First-principles data

crystal  space group  system  method  remark  result
gas-phase reaction e + MoCl$_{2}$Br → MoClBr + Cl⁺ + 2e  -  -  r2SCAN-D4//ωB97X-D3(BJ)  not checked against measurements  thermochemical threshold at 0 K 17.06 eV
clean Pt(111) surface after uptake of 1.2 O atoms/nm²  -  0.80 nm² cell  r2SCAN+rVV10  r2SCAN+rVV10's magnetism here may be an artefact  q_Pt from Bader analysis before modification, averaged over surface Pt that will bond to 1 added O -0.05 e; post-modification mean Bader charge of surface Pt bound to 1 added O 0.22 e; initial mean bond distance to back-bonded Pt neighbours, intact bonds, for surface Pt that takes up 1 added O 2.782 Å; mean Pt–Pt back-bond length after modification, intact back bonds of surface Pt bonded to 1 added O 2.827 Å
third transition state for Si–N bond cleavage by aqueous OH⁻ in the silicon nitride cluster model SiH(OH)$_{2}$-NHSiH$_{3}$  -  3 further explicit waters, etchant at 1 mol/L, associative path; at this point: Si-N breaks  B3LYP-D4/C-PCM  -  distance between the central Si and the leaving N 2.389 Å; imag. freq. (abs. value) 112 1/cm
clean silicon (001) 2×1 surface with one gallium atom in the nearest like top-layer site not bonded to the site  -  reaction BH3(g) → BH2* + H* (dissociative adsorption) at the two atoms of one dimer (bare Si and bare Si), 2.36 nm² cell  r2SCAN+rVV10  not checked against measurements  E$_{ads}$ before reaction (negative = bound) -2.19 eV; reaction energy from separated reactants to product -2.15 eV
O on N's site in a stack of monoclinic HfO2(010) between TiN(001) electrodes with 7.5 more O per nm²  -  in the electrode's outer plane at interface 1, at a site bonded to 5 Ti, 9.4×10¹³ per cm²  DFT-PBEsol  one site in one model; not checked against measurements  formation energy with the electron reservoir at the electrode Fermi level and O$_{2}$ and N$_{2}$ molecules as the atomic reservoirs -2.89 eV
surface reaction Ir(CH$_{2}$CHCH$_{2}$)(ads) + O(ads) → Ir(CH$_{2}$CCH$_{2}$)(ads) + OH(ads) on Ir(211)  -  -  rev-vdW-DF2  this method missed its lab check  E$_{act}$ vs. separately adsorbed reactants 1.69 eV
Sc$_{7}$Cl$_{12}$  R-3  -  optB88-vdW//rev-vdW-DF2  not checked against measurements; has imaginary modes; open d shells are described poorly without a U  enthalpy of formation -2.05 eV/atom
surface reaction WF$_{6}$(ads) + B(ads) → WF$_{5}$(ads) + BF(ads) on W(110)  -  -  rev-vdW-DF2  this method puts whole depositions too far uphill; an adsorbed state has a lower form, perhaps behind a barrier  surface reaction energy ΔE, each adsorbate in its own cell -2.42 eV
aqueous conversion of [Mn(C6H5N3)(H2O)5]²⁺ (octahedral, sextet, ligand bound by 1 ring N, protonated at ring N) to [Mn(C6H5N3)(H2O)4]²⁺ (trigonal bipyramidal, sextet, ligand bound by 1 ring N, protonated at ring N)  -  balanced by liquid water; ligand, in any protonation state: benzotriazole  LC-ωPBE-D3(BJ)/SMD//B3LYP-D4 with no outer waters  not checked against measurements  standard Gibbs energy change at 25 °C 13.0 kJ mol⁻¹
gaseous Rh(OAc)  -  name: (acetato)rhodium  PBE0-D3(BJ)//ωB97X-D3(BJ)  not checked against measurements  vertical ionization potential 8.36 eV; first adiabatic ionization energy 7.83 eV; EA (vertical) 0.88 eV
Al(N(CH3)2)I2 adsorbed on Al-terminated Al3Ti(110)  -  -  optB88-vdW//rev-vdW-DF2  the same calculation in rev-vdW-DF2 missed its lab check on binding energies  Gibbs free energy change on adsorption (harmonic) at 200 °C and 10 Pa -1.21 eV; Gibbs free energy change on adsorption (harmonic) at 300 °C and 10 Pa -0.91 eV; Gibbs free energy change on adsorption (harmonic) at 400 °C and 10 Pa -0.62 eV
4H-SiC  P6$_{3}$mc  Mg replacing Si ($\mathrm{Mg_{Si}}$), on the quasi-cubic site of Si, net spin 2 μB at charge 0 and 1 μB at charge -1  HISS + one-dimensional multiphonon theory with HSE06 coupling  from an extrapolated curve; such values missed their lab check badly, and real capture can be far faster  direct multiphonon-emission cross section for valence-band hole capture at 300 K, q = -1 8.1e-15 cm²
amorphous Ga-Zn-O with Ga:Zn = 2:1  -  Zn atom (bonded to 4 O; 2.73 Å from the defect) at interstitial H (charge -1; as a hydroxyl; nearest metals Zn at 2.6 Å, Zn at 2.6 Å, Zn at 2.6 Å, Zn at 2.7 Å and Zn at 2.7 Å)  LAK on r2SCAN geometries  such values missed their lab check; a learned potential made the glass; metals trap two of the electrons, and in HSE06 such forms are almost never as stable as charge +1; includes a lasting rearrangement of the glass  ⁶⁷Zn NQCC (C_Q) 30.8 MHz
Hf(OH)$_{3}$-OHf(OH)$_{3}$ (HfO$_{2}$ cluster model) + F⁻ at TS1 of aqueous Hf-O bond cleavage  -  3 further explicit waters, etchant at 1 mol/L, a path on which the metal first binds the new group; at this point: Hf-F forms  B3LYP-D4/C-PCM  -  distance between the central Hf and the leaving O 2.137 Å; imag. freq. (abs. value) 66 1/cm; length of the forming Hf–F bond 3.528 Å; ∠(incoming group···central atom–leaving group) 74 deg
electron-impact dissociative attachment of C$_{2}$F gas forming CF and C⁻  -  parent molecule: fluoroethynyl radical  r2SCAN-D4//ωB97X-D3(BJ)  not checked against measurements  thermochemical threshold at 0 K 3.94 eV
the aqueous cleavage of the Si-Ge bond of SiH(GeH3)F-GeH3 (a cluster model of SiGe) by F⁻  -  3 further explicit waters, etchant at 1 mol/L, associative path  ωB97M-V/SMD//B3LYP-D4  this method missed its lab check; the change with temperature is unreliable; ωB97M-V's barriers for Ge and SiGe are far above those from measured etch rates  largest free energy barrier at 80 °C measured from the reactants or any preceding minimum 46.7 kJ mol⁻¹; base-10 logarithm of the per-bond Eyring rate in s⁻¹ at 80 °C and an etchant concentration of 1 mol L⁻¹ 6.0
HfIr3  Pm-3m  r2SCAN structure  r2SCAN+SOC + Boltzmann transport with a constant mean free path  the same calculation in r2SCAN missed its lab check  ordinary Hall effect (OHE) coefficient at 295 K (weak field, negative for electrons) 1.69 ×10⁻¹⁰ m³/C
amorphous InGaZnO4 (cooled at 3 K/ps)  -  O atom (bonded to 2 Ga and 1 Zn; 3.11 Å from the defect) at interstitial H (charge -1; as H on metal; nearest metals Zn at 1.7 Å, In at 1.8 Å, In at 2.8 Å, Ga at 3.3 Å and Zn at 3.5 Å)  HSE06 on r2SCAN geometries  such values missed their lab check; a learned potential made the glass; usually not the lowest form at this charge  ¹⁷O C_Q 5.02 MHz
gaseous Ir(MeCp)  -  name: (methylcyclopentadienyl)iridium  binary-encounter-Bethe (BEB) theory on Hartree-Fock orbitals with an ωB97M-V threshold  not checked against measurements; Hartree-Fock's electronic state may differ from DFT's  Maxwellian electron-impact ionization rate coefficient at T$_{e}$ = 2 eV 1.6e-15 m³/s; Maxwellian electron-impact ionization rate coefficient at T$_{e}$ = 3 eV 8.2e-15 m³/s; Maxwellian electron-impact ionization rate coefficient at T$_{e}$ = 5 eV 3.8e-14 m³/s; Maxwellian electron-impact ionization rate coefficient at T$_{e}$ = 10 eV 1.6e-13 m³/s
a 6-atom Sn cluster on bare α-Al2O3(0001)  -  lowest heaped or upright form  r2SCAN+rVV10  -  minimum intra-cluster Sn-Sn bond length 2.81 Å; distance to the nearest surface O atom 2.20 Å; total Bader charge of the cluster 0.08 e; Σm_Hirshfeld over the cluster atoms (spin only) 0.0 Bohr magnetons; adhesion energy of the cluster to the support, without cluster relaxation energy (positive = attractive) 4.37 eV
Ba$_{2}$Nb$_{5}$O$_{9}$  P4/mmm  r2SCAN structure  LAK  -  product of bulk resistivity and electron mean free path for current along a, with constant mean free path 21.9 ×10⁻¹⁶ Ω m²; ρλ along the c axis at constant λ 206 ×10⁻¹⁶ Ω m²; constant-mean-free-path ρλ (harmonic mean over the three principal axes) 31.2 ×10⁻¹⁶ Ω m²
B-doped wurtzite Al$_{0.67}$Sc$_{0.33}$N with B on 8.33% of cation sites  -  (0001) film at -3% biaxial strain, one quasi-random Al28Sc16B4N48 cell, single domain  DFT (LDA)  not checked against measurements  elastic tensor component C$_{11}$ 298 GPa; elastic tensor component C$_{12}$ 162 GPa; elastic tensor component C$_{13}$ 129 GPa; elastic tensor component C$_{33}$ 231 GPa; elastic tensor component C$_{44}$ 71 GPa
rutile TiO2  P42/mnm  Cu on Ti's site, charge 0, spin 3/2, about C1 symmetry, nucleus: Ti with 6 O at 1.81 to 2.14 Å, 3.06 Å from the atom with the most spin  PBEsol on HSE06 geometries  hardly checked against measurements for such a metal; a lower, rearranged state exists  isotropic HFCC of titanium-47 0.94 MHz; axial component of the ⁴⁷Ti hyperfine tensor, (A∥ − a$_{iso}$)/2 -0.12 MHz
α-GaN  -  H–Cd defect pair ($\mathrm{H_{i}}$–$\mathrm{Cd_{Ga}}$), charge 0, Cs symmetry, atom: the defect's H, with 1 N as neighbours  DFT-r2SCAN  -  H···N distance to the nearest acceptor that the N–H bond points toward 2.2 Å; R(N···N) to the nearest acceptor faced by the N–H group 2.89 Å; θ(N-H...N) to the closest acceptor in front of the N-H bond 123 deg
unsupported 7-cation-layer ZrO$_{2}$ (-101) slab cleaved from the monoclinic P21/c phase  -  bare  HSE06 on r2SCAN+rVV10 geometries  not checked against measurements  surface energy (mean of both faces) 1.35 J/m²; relative energy ΔE referenced to monoclinic P21/c bulk 427.2 meV per cation; abs. face-to-face vacuum-level offset 0.00 eV
the second transition state in the aqueous cleavage of the Si-O bond of Si(OSiH3)2(CH3)-OSiH3 (a cluster model of a low-k organosilicate) by H2SO4  -  3 further explicit waters, etchant at 1 mol/L, its parts already together, associative path; at this point: Si-O breaks and H transfer  B3LYP-D4/C-PCM  -  distance between the central Si and the leaving O 2.273 Å; imag. freq. (abs. value) 85 1/cm
gas-phase reaction Zr(OEt)4 + NH3 → Zr(NH2)(OEt)3 + EtOH  -  -  CCSD(T)//PBE0-D3(BJ)  not checked against measurements; the saddle lies below the separated products; the barrier from the reactants' complex may be much higher  single-step enthalpy of the transition state relative to separated reactants at 298 K 36.2 kJ mol⁻¹
N(CH$_{3}$)$_{2}$ on IrAl(110) with mixed Al/Ir termination  -  1.02 nm² cell  rev-vdW-DF2  the surface itself rearranges; a forced packing, past saturation  work function of the adsorbate-covered surface at 6.8 per nm² 3.82 eV; average Bader charge per adsorbate at a coverage of 6.8 nm⁻² -0.69 e; work function of the adsorbate-covered surface at 7.8 per nm² 3.56 eV; average Bader charge per adsorbate at a coverage of 7.8 nm⁻² -0.81 e
amorphous Ga-Zn oxide (Ga:Zn = 1:2)  -  O atom (bonded to 2 Ga and 1 Zn; to 3 Ga without the defect; 2.84 Å from the defect) at an O vacancy holding one H (charge -1; as H on metal; the missing O was bonded to 2 Ga and 2 Zn; nearest metals Ga at 1.8 Å, Zn at 2.6 Å, Zn at 2.8 Å, Zn at 3.3 Å and Zn at 3.4 Å)  DFT-r2SCAN  such values missed their lab check; a learned potential made the glass; metals trap two of the electrons, and in HSE06 such forms are almost never as stable as charge +1; includes a lasting rearrangement of the glass  ¹⁷O C_Q 5.02 MHz; EFG tensor asymmetry 0.56
O vacancy occupied by two H in amorphous In-Ga-Zn oxide with In:Ga:Zn = 3:1:2  -  -  DD-PBE0  a learned potential made the glass; not checked against measurements  standard deviation of the (+2/0) charge transition level over sites 0.20 eV; std. dev. of ε(+2/0) across sites, each charge state taken after any hop to lower energy 0.21 eV
amorphous HfO$_{2}$ surface at a coverage of 6.7 OH per nm²  -  N atom (in C8H25HfN4; bonded to 2 C and Hf, and to Hf of the surface) of reacted Hf(NMe2)4 (turned into C8H25HfN4 (with H from the slab, on Hf and O)), coverage 0.84 per nm²  r2SCAN ΔSCF on r2SCAN+rVV10 geometries  not checked against measurements; one small patch, and a learned potential made the glass; other products may be lower  N 1s BE shift from N attached to 2 C and one Hf in TDMAHf vapor -0.53 eV; N 1s binding-energy shift excluding final-state relaxation (reference: N bonded to 2 C and Hf in the gas-phase Hf(NMe2)4 precursor) 0.52 eV; screening component of ΔE$_{B}$(N 1s) vs. N bound to 2 C and Hf in TDMAH vapor -1.05 eV
diamond cubic Si  Fd-3m  substitutional Ta impurity ($\mathrm{Ta_{Si}}$), charge -1, 2 unpaired electrons  HSE06 (partly with r2SCAN force constants) + T-matrix  not checked against measurements; leaves out scattering by the defect's spin or reorientation; from a small supercell, whose images affect the defect strongly  resonance frequency for phonon scattering 2.0 THz